Compound, Symmetry, Case, Method, Surface energy [J/m2]
monoclinic In₂Cu₂SeS₃, C2, (301̄) slab, r²SCAN, 0.53
hexagonal Sr₃BO₃As, P6₃/mmc, (112̄4) slab, r2SCAN+rVV10, 1.05
ThRhCd2, Cmcm, (011) surface, r²SCAN, 1.27
monoclinic Hf₅O₂, C2/c, (510) slab, r²SCAN, 1.91
orthorhombic Cd₂MgSe₃, Imm2, (010) slab, r²SCAN, 0.38
ilmenite-type MgSnO3, R-3, (10-14) surface, r²SCAN, 1.31
scheelite-type TcAgO₄, I4₁/a, (101) slab, r2SCAN+rVV10, 0.45
cubic NbZrSrBaO₆, F4̄3m, (100) slab, r²SCAN, 1.20